Calculated properties

At the r2SCAN level, Ti interstitial migration in 4H-CSi (path: the lowest for long-range travel within one plane, charge +2) (remark: the supercell may bias an open shell's anisotropy; not checked against measurements) shows a migration barrier at a hydrostatic volumetric strain of -1.5% of 3.121 eV, a migration barrier at a hydrostatic volumetric strain of +1.5% of 2.986 eV, an E_m at -2% biaxial (001) in-plane strain of 2.776 eV, an E_m at +2% biaxial (001) in-plane strain of 3.218 eV, an E_m under [100] uniaxial stress at -1% strain (most favourable orientation) of 2.957 eV and an E_m under [100] uniaxial stress at +1% strain (most favourable orientation) of 3.059 eV.
According to r2SCAN, Pt migration by the interstitial mechanism in diamond cubic Si in Fd-3m (path: the lowest for long-range travel, charge 0) (remark: an unconfirmed saddle; this method missed its lab check) has a migration barrier at a hydrostatic volumetric strain of -1.5% of 0.238 eV, a migration barrier at a hydrostatic volumetric strain of +1.5% of 0.339 eV, a lowest migration barrier over all orientations under -2% biaxial strain in the (001) plane of 0.163 eV, a lowest migration barrier over all orientations under +2% biaxial strain in the (001) plane of 0.338 eV, an E_m under [110] uniaxial stress at -1% strain (most favourable orientation) of 0.249 eV and an E_m under [110] uniaxial stress at +1% strain (most favourable orientation) of 0.297 eV.
According to r2SCAN, Be interstitial migration in monoclinic HfO2 in P21/c, monoclinic (path: the lowest for long-range travel along one line, charge +2) (remark: a rival form or path lies close; not checked against measurements) has a migration barrier at a hydrostatic volumetric strain of -1.5% of 0.657 eV, a migration barrier at a hydrostatic volumetric strain of +1.5% of 0.544 eV, an E_m at -2% biaxial (001) in-plane strain of 0.564 eV, an E_m at +2% biaxial (001) in-plane strain of 0.609 eV, an E_m under [100] uniaxial stress at -1% strain of 0.626 eV and an E_m under [100] uniaxial stress at +1% strain of 0.572 eV.
According to r2SCAN, H migration by the interstitial mechanism in zinc-blende ZnS in F-43m (path: the lowest for long-range travel, charge -1) (remark: not checked against measurements) has a migration barrier at a hydrostatic volumetric strain of -1.5% of 1.095 eV, a migration barrier at a hydrostatic volumetric strain of +1.5% of 1.093 eV, a lowest migration barrier over all orientations under -2% biaxial strain in the (001) plane of 1.001 eV, a lowest migration barrier over all orientations under +2% biaxial strain in the (001) plane of 0.933 eV, an E_m under [110] uniaxial stress at -1% strain (most favourable orientation) of 1.081 eV and an E_m under [110] uniaxial stress at +1% strain (most favourable orientation) of 0.994 eV.
At the r2SCAN level, diffusion of O-site N via O vacancies in B4 OZn (path: the lowest for long-range travel within one plane, charge +1) (remark: a rival form or path lies close; not checked against measurements) shows a migration barrier at a hydrostatic volumetric strain of -1.5% of 1.522 eV, a migration barrier at a hydrostatic volumetric strain of +1.5% of 1.512 eV, an E_m at -2% biaxial (001) in-plane strain of 1.510 eV, an E_m at +2% biaxial (001) in-plane strain of 1.482 eV, an E_m under [100] uniaxial stress at -1% strain (most favourable orientation) of 1.523 eV and an E_m under [100] uniaxial stress at +1% strain (most favourable orientation) of 1.518 eV.
According to r2SCAN, Be interstitial migration in low quartz (O2Si) (path: the lowest for long-range travel along one line, charge +2) (remark: not checked against measurements) has a migration barrier at a hydrostatic volumetric strain of -1.5% of 0.494 eV, a migration barrier at a hydrostatic volumetric strain of +1.5% of 0.511 eV, an E_m at -2% biaxial (001) in-plane strain of 0.498 eV, an E_m at +2% biaxial (001) in-plane strain of 0.521 eV, an E_m under [100] uniaxial stress at -1% strain (most favourable orientation) of 0.502 eV and an E_m under [100] uniaxial stress at +1% strain (most favourable orientation) of 0.497 eV.
At the r2SCAN level, Hf migration by the vacancy mechanism in wurtzite GaN in P63mc (path: the lowest for long-range travel within one plane, on Ga's site, paired with a vacancy of Ga, charge -2) (remark: a rival form or path lies close; not checked against measurements) shows a migration barrier at a hydrostatic volumetric strain of -1.5% of 2.533 eV, a migration barrier at a hydrostatic volumetric strain of +1.5% of 2.504 eV, an E_m at -2% biaxial (001) in-plane strain of 2.325 eV, an E_m at +2% biaxial (001) in-plane strain of 2.699 eV, an E_m under [100] uniaxial stress at -1% strain (most favourable orientation) of 2.375 eV and an E_m under [100] uniaxial stress at +1% strain (most favourable orientation) of 2.504 eV.
According to PBEsol, diffusion of N-site P via N vacancies in rock-salt NZr in Fm-3m, cubic (path: the lowest for long-range travel) (remark: a rival form or path lies close; not checked against measurements) has a migration barrier at a hydrostatic volumetric strain of -1.5% of 3.911 eV, a migration barrier at a hydrostatic volumetric strain of +1.5% of 3.725 eV, a lowest migration barrier over all orientations under -2% biaxial strain in the (001) plane of 3.638 eV, a lowest migration barrier over all orientations under +2% biaxial strain in the (001) plane of 3.093 eV, an E_m under [100] uniaxial stress at -1% strain (most favourable orientation) of 3.630 eV and an E_m under [100] uniaxial stress at +1% strain (most favourable orientation) of 3.656 eV.
According to r2SCAN, Ti migration by the interstitial mechanism in β-Si3N4 in P63/m (path: the lowest for long-range travel along one line, charge +2) (remark: the supercell may bias an open shell's anisotropy; not checked against measurements) has a migration barrier at a hydrostatic volumetric strain of -1.5% of 0.690 eV, a migration barrier at a hydrostatic volumetric strain of +1.5% of 0.684 eV, an E_m at -2% biaxial (001) in-plane strain of 0.761 eV, an E_m at +2% biaxial (001) in-plane strain of 0.612 eV, an E_m under [100] uniaxial stress at -1% strain (most favourable orientation) of 0.642 eV and an E_m under [100] uniaxial stress at +1% strain (most favourable orientation) of 0.606 eV.
According to r2SCAN, Ga interstitial migration in wurtzite AlN (path: the lowest for long-range travel within one plane, charge +1) (remark: a rival form or path lies close; not checked against measurements) has a migration barrier at a hydrostatic volumetric strain of -1.5% of 0.370 eV, a migration barrier at a hydrostatic volumetric strain of +1.5% of 0.302 eV, an E_m at -2% biaxial (001) in-plane strain of 0.311 eV, an E_m at +2% biaxial (001) in-plane strain of 0.361 eV, an E_m under [100] uniaxial stress at -1% strain (most favourable orientation) of 0.334 eV and an E_m under [100] uniaxial stress at +1% strain (most favourable orientation) of 0.383 eV.
At the r2SCAN level, Na migration by the interstitial mechanism in cubic Sc2O3 in Ia-3 (path: the lowest for long-range travel, charge +1) (remark: a rival form or path lies close; not checked against measurements) shows a migration barrier at a hydrostatic volumetric strain of -1.5% of 1.664 eV, a migration barrier at a hydrostatic volumetric strain of +1.5% of 1.486 eV, a lowest migration barrier over all orientations under -2% biaxial strain in the (001) plane of 1.576 eV, a lowest migration barrier over all orientations under +2% biaxial strain in the (001) plane of 1.265 eV, an E_m under [110] uniaxial stress at -1% strain (most favourable orientation) of 1.534 eV and an E_m under [110] uniaxial stress at +1% strain (most favourable orientation) of 1.472 eV.
At the PBEsol level, diffusion of Al-site vanadium via Al vacancies in fcc Al (path: the lowest for long-range travel) (remark: this method missed its lab check) shows a migration barrier at a hydrostatic volumetric strain of -1.5% of 1.926 eV, a migration barrier at a hydrostatic volumetric strain of +1.5% of 1.844 eV, a lowest migration barrier over all orientations under -2% biaxial strain in the (111) plane of 1.897 eV, a lowest migration barrier over all orientations under +2% biaxial strain in the (111) plane of 1.786 eV, an E_m under [100] uniaxial stress at -1% strain (most favourable orientation) of 1.870 eV and an E_m under [100] uniaxial stress at +1% strain (most favourable orientation) of 1.815 eV.
According to PBEsol, F migration by the interstitial mechanism in Mo in Im-3m (path: the lowest for long-range travel) (remark: this method missed its lab check) has a migration barrier at a hydrostatic volumetric strain of -1.5% of 0.243 eV, a migration barrier at a hydrostatic volumetric strain of +1.5% of 0.240 eV, a lowest migration barrier over all orientations under -2% biaxial strain in the (110) plane of 0.202 eV, a lowest migration barrier over all orientations under +2% biaxial strain in the (110) plane of 0.059 eV, an E_m under [100] uniaxial stress at -1% strain (most favourable orientation) of 0.214 eV and an E_m under [100] uniaxial stress at +1% strain (most favourable orientation) of 0.187 eV.
According to r2SCAN, Al interstitial migration in C in Fd-3m, cubic (path: the lowest for long-range travel, charge +1) (remark: this method missed its lab check) has a migration barrier at a hydrostatic volumetric strain of -1.5% of 0.539 eV, a migration barrier at a hydrostatic volumetric strain of +1.5% of 0.441 eV, a lowest migration barrier over all orientations under -2% biaxial strain in the (001) plane of 0.633 eV, a lowest migration barrier over all orientations under +2% biaxial strain in the (001) plane of 0.420 eV, an E_m under [110] uniaxial stress at -1% strain (most favourable orientation) of 0.434 eV and an E_m under [110] uniaxial stress at +1% strain (most favourable orientation) of 0.406 eV.
At the r2SCAN level, N interstitial migration in bixbyite In2O3 (path: the lowest for long-range travel, charge +3) (remark: a rival form or path lies close; not checked against measurements) shows a migration barrier at a hydrostatic volumetric strain of -1.5% of 0.843 eV, a migration barrier at a hydrostatic volumetric strain of +1.5% of 0.945 eV, a lowest migration barrier over all orientations under -2% biaxial strain in the (001) plane of 0.874 eV, a lowest migration barrier over all orientations under +2% biaxial strain in the (001) plane of 1.020 eV, an E_m under [110] uniaxial stress at -1% strain (most favourable orientation) of 0.850 eV and an E_m under [110] uniaxial stress at +1% strain (most favourable orientation) of 0.875 eV.
According to r2SCAN, Cl migration by the vacancy mechanism in ZrSiO4 in I41/amd (path: the lowest for long-range travel, on O's site, paired with a vacancy of O, charge +3) (remark: not checked against measurements) has a migration barrier at a hydrostatic volumetric strain of -1.5% of 3.418 eV, a migration barrier at a hydrostatic volumetric strain of +1.5% of 3.277 eV, an E_m at -2% biaxial (001) in-plane strain of 3.343 eV, an E_m at +2% biaxial (001) in-plane strain of 3.285 eV, an E_m under [100] uniaxial stress at -1% strain (most favourable orientation) of 3.243 eV and an E_m under [100] uniaxial stress at +1% strain (most favourable orientation) of 3.230 eV.
At the PBEsol level, H interstitial migration in hcp Ti (path: the lowest for long-range travel) (remark: a rival form or path lies close; this method missed its lab check) shows a migration barrier at a hydrostatic volumetric strain of -1.5% of 0.550 eV, a migration barrier at a hydrostatic volumetric strain of +1.5% of 0.509 eV, an E_m at -2% biaxial (001) in-plane strain of 0.533 eV, an E_m at +2% biaxial (001) in-plane strain of 0.527 eV, an E_m under [100] uniaxial stress at -1% strain (most favourable orientation) of 0.504 eV and an E_m under [100] uniaxial stress at +1% strain (most favourable orientation) of 0.502 eV.
At the PBEsol level, B migration by the interstitial mechanism in theta-TaN in P-6m2 (path: the lowest for long-range travel within one plane) (remark: a rival form or path lies close; not checked against measurements) shows a migration barrier at a hydrostatic volumetric strain of -1.5% of 0.276 eV, a migration barrier at a hydrostatic volumetric strain of +1.5% of 0.440 eV, an E_m at -2% biaxial (001) in-plane strain of 0.142 eV, an E_m at +2% biaxial (001) in-plane strain of 0.614 eV, an E_m under [100] uniaxial stress at -1% strain (most favourable orientation) of 0.255 eV and an E_m under [100] uniaxial stress at +1% strain (most favourable orientation) of 0.389 eV.
According to r2SCAN, Pd migration by the interstitial mechanism in β-Ga2O3 in C2/m (path: the lowest for long-range travel along one line, charge +2) (remark: a rival form or path lies close; a doubtful electronic state; not checked against measurements) has a migration barrier at a hydrostatic volumetric strain of -1.5% of 1.141 eV, a migration barrier at a hydrostatic volumetric strain of +1.5% of 1.043 eV, an E_m at -2% biaxial (001) in-plane strain of 1.296 eV, an E_m at +2% biaxial (001) in-plane strain of 0.882 eV, an E_m under [100] uniaxial stress at -1% strain of 1.150 eV and an E_m under [100] uniaxial stress at +1% strain of 1.031 eV.
According to r2SCAN, H interstitial migration in rutile O2Sn (path: the lowest for long-range travel along one line, charge +1) (remark: not checked against measurements) has a migration barrier at a hydrostatic volumetric strain of -1.5% of 0.743 eV, a migration barrier at a hydrostatic volumetric strain of +1.5% of 0.768 eV, an E_m at -2% biaxial (001) in-plane strain of 0.746 eV, an E_m at +2% biaxial (001) in-plane strain of 0.765 eV, an E_m under [100] uniaxial stress at -1% strain (most favourable orientation) of 0.766 eV and an E_m under [100] uniaxial stress at +1% strain (most favourable orientation) of 0.766 eV.
According to PBEsol, H migration by the interstitial mechanism in Au in Fm-3m (path: the lowest for long-range travel) (remark: this method missed its lab check) has a migration barrier at a hydrostatic volumetric strain of -1.5% of 0.091 eV, a migration barrier at a hydrostatic volumetric strain of +1.5% of 0.120 eV, a lowest migration barrier over all orientations under -2% biaxial strain in the (111) plane of 0.098 eV, a lowest migration barrier over all orientations under +2% biaxial strain in the (111) plane of 0.117 eV, an E_m under [100] uniaxial stress at -1% strain (most favourable orientation) of 0.101 eV and an E_m under [100] uniaxial stress at +1% strain (most favourable orientation) of 0.104 eV.
According to r2SCAN, Na interstitial migration in HfO4Zr in Pc, monoclinic (an ordered alloy, path: the lowest for long-range travel along one line, charge +1) (remark: a rival form or path lies close; not checked against measurements) has a migration barrier at a hydrostatic volumetric strain of -1.5% of 2.300 eV, a migration barrier at a hydrostatic volumetric strain of +1.5% of 2.123 eV, an E_m at -2% biaxial (001) in-plane strain of 2.501 eV, an E_m at +2% biaxial (001) in-plane strain of 1.921 eV, an E_m under [100] uniaxial stress at -1% strain of 2.323 eV and an E_m under [100] uniaxial stress at +1% strain of 2.105 eV.
At the PBEsol level, diffusion of Ru-site Sn via Ru vacancies in hcp Ru (path: the lowest for long-range travel) (remark: a rival form or path lies close; this method missed its lab check) shows a migration barrier at a hydrostatic volumetric strain of -1.5% of 2.768 eV, a migration barrier at a hydrostatic volumetric strain of +1.5% of 2.595 eV, an E_m at -2% biaxial (001) in-plane strain of 2.788 eV, an E_m at +2% biaxial (001) in-plane strain of 2.529 eV, an E_m under [100] uniaxial stress at -1% strain (most favourable orientation) of 2.621 eV and an E_m under [100] uniaxial stress at +1% strain (most favourable orientation) of 2.611 eV.
According to PBEsol, diffusion of Rh-site Re via Rh vacancies in face-centered cubic Rh (path: the lowest for long-range travel) (remark: a rival form or path lies close; a doubtful electronic state; this method missed its lab check) has a migration barrier at a hydrostatic volumetric strain of -1.5% of 2.802 eV, a migration barrier at a hydrostatic volumetric strain of +1.5% of 2.663 eV, a lowest migration barrier over all orientations under -2% biaxial strain in the (111) plane of 2.785 eV, a lowest migration barrier over all orientations under +2% biaxial strain in the (111) plane of 2.535 eV, an E_m under [100] uniaxial stress at -1% strain (most favourable orientation) of 2.689 eV and an E_m under [100] uniaxial stress at +1% strain (most favourable orientation) of 2.608 eV.
According to r2SCAN, Ru migration by the interstitial mechanism in Si2N2O in Cmc21 (path: the lowest for long-range travel along one line, charge +1) (remark: a rival form or path lies close; the supercell may bias an open shell's anisotropy; not checked against measurements) has a migration barrier at a hydrostatic volumetric strain of -1.5% of 0.689 eV, a migration barrier at a hydrostatic volumetric strain of +1.5% of 0.532 eV, an E_m at -2% biaxial (001) in-plane strain of 0.840 eV, an E_m at +2% biaxial (001) in-plane strain of 0.421 eV, an E_m under [100] uniaxial stress at -1% strain of 0.611 eV and an E_m under [100] uniaxial stress at +1% strain of 0.607 eV.
At the r2SCAN level, diffusion of O-site F via O vacancies in rutile GeO2 (path: the lowest for long-range travel along one line, charge +3) (remark: the pair may not be bound; a rival form or path lies close; not checked against measurements) shows a migration barrier at a hydrostatic volumetric strain of -1.5% of 1.772 eV, a migration barrier at a hydrostatic volumetric strain of +1.5% of 1.685 eV, an E_m at -2% biaxial (001) in-plane strain of 1.652 eV, an E_m at +2% biaxial (001) in-plane strain of 1.808 eV, an E_m under [100] uniaxial stress at -1% strain (most favourable orientation) of 1.700 eV and an E_m under [100] uniaxial stress at +1% strain (most favourable orientation) of 1.723 eV.